Calculated properties

| Crystal | Case | Functional | Remark | Result |
|---|---|---|---|---|
| C2 adsorbed on Ru(0001) precovered with 7.9 O per nm² | 1.02 nm² cell | RPBE//rev-vdW-DF2 | the same calculation in rev-vdW-DF2 missed its lab check on clean surfaces; the layer rearranges into a higher form than its reference, and a lower one may exist | energy of formation from CH4(g) and H2(g) 4.84 eV; E_ads − E_ads(clean surface), positive if weaker 1.25 eV |
| Si adatom on the Mo(110) surface with an initial O areal density of 10.7 nm⁻² | 1.12 nm² surface supercell | optB88-vdW//rev-vdW-DF2 | the same calculation in rev-vdW-DF2 missed its lab check on clean surfaces; the layer has a lower arrangement that the search missed | energy of formation from SiH4(g) and H2(g) -0.31 eV; E_ads − E_ads(clean surface), positive if weaker 0.74 eV |